First-principles data

| Compound | Case | Theory | Remark | non-dissociative adsorption energy (negative if bound) [eV] |
|---|---|---|---|---|
| bare molybdenum(110) | bis(tert-butylimido)bis(dimethylamido)molybdenum adsorbed on a full inhibitor layer of bis(dimethylamino)dimethylsilane (bound by SiMe2(NMe2)2 → SiC6H17N2* + ½ H2; 2.0 per nm²), less one molecule per cell,, lateral cell area: 1.54 nm² | optB88-vdW//r2SCAN+rVV10 | not checked against measurements; the inhibitors move aside, over an unknown barrier | -1.49 |